crystal & space group & system & method & remark & result \\
\hline
L12 Al$_3$Hf(111) surface & - & 11.7 Å film & r2SCAN & - & electronic DOS in a window of about ±0.2 eV centered on the Fermi energy 0.282 states/eV per atom \\
NTa & - & (11-20) film, about 7 Å thick, with V for the outermost Ta & PBE & - & electronic DOS in a window of about ±0.2 eV centered on the Fermi energy 0.315 states/eV per atom; spin polarization P close to the Fermi level 21.10 %; largest single-site spin moment (m$_{max}$) 1.058 μB \\
ordered Hf$_{0.5}$Ti$_{0.5}$Si(100) surface & Pmn2$_1$, No. 31 & 3.7 Å film & PBE & - & electronic DOS in a window of about ±0.2 eV centered on the Fermi energy 0.722 states/eV per atom \\
WFe2Al & Fm-3m & (110) surface, 6.2 Å film & r2SCAN & not the ground state & electronic DOS in a window of about ±0.2 eV centered on the Fermi energy 0.956 states/eV per atom; spin polarization P close to the Fermi level -30.78 %; largest single-site spin moment (m$_{max}$) 1.783 μB \\
Fe$_4$Ni & - & (001) film, about 7 Å thick, with Mn for the outermost Fe & PBE & - & electronic DOS in a window of about ±0.2 eV centered on the Fermi energy 0.881 states/eV per atom; spin polarization P close to the Fermi level -55.15 %; largest single-site spin moment (m$_{max}$) 3.688 μB \\
PdNiInSb & - & (100) film, about 7 Å thick (on the ordered crystal's own axes), with Au for the outermost In & optB86b-vdW & - & electronic DOS in a window of about ±0.2 eV centered on the Fermi energy 0.636 states/eV per atom \\
body-centered cubic Sr & - & - & LDA & - & electronic DOS in a window of about ±0.2 eV centered on the Fermi energy 1.366 states/eV per atom; average Fermi velocity 2.562 10⁵ m/s \\
SnSeTe & P3m1 & sheet, 1 layer & PBEsol+D3(BJ) & - & electronic DOS in a window of about ±0.2 eV centered on the Fermi energy 0.399 states/eV per atom \\
Rh & - & (111) film, about 11 Å thick & SCAN & - & electronic DOS in a window of about ±0.2 eV centered on the Fermi energy 1.433 states/eV per atom \\
ordered W$_{0.5}$Mo$_{0.5}$Te$_2$ & Pmn2$_1$, No. 31 & sheet, 1 layer & rev-vdW-DF2 & - & electronic DOS in a window of about ±0.2 eV centered on the Fermi energy 0.187 states/eV per atom \\
AuLa(010) surface & Cmcm, No. 63 & 22.7 Å film & LDA & - & electronic DOS in a window of about ±0.2 eV centered on the Fermi energy 0.898 states/eV per atom \\
MoN(11-20) surface & P6$_3$/mmc, No. 194 & 5.7 Å film & LDA & - & electronic DOS in a window of about ±0.2 eV centered on the Fermi energy 0.571 states/eV per atom \\
FeCo2Pt & Pmmm & (110) surface, 4.2 Å film & PBEsol & - & electronic DOS in a window of about ±0.2 eV centered on the Fermi energy 1.018 states/eV per atom; spin polarization P close to the Fermi level -55.92 %; largest single-site spin moment (m$_{max}$) 2.777 μB \\
CGe$_3$Si$_2$ & Imm2, No. 44 & - & PBEsol & - & electronic DOS in a window of about ±0.2 eV centered on the Fermi energy 0.101 states/eV per atom \\
γ-CMo(11-20) surface & P-6m2, No. 187 & 5.8 Å film & LDA & - & electronic DOS in a window of about ±0.2 eV centered on the Fermi energy 0.588 states/eV per atom \\
NRe$_3$(11-20) surface & P-6m2, No. 187 & 4.2 Å film & PBEsol & - & electronic DOS in a window of about ±0.2 eV centered on the Fermi energy 1.088 states/eV per atom \\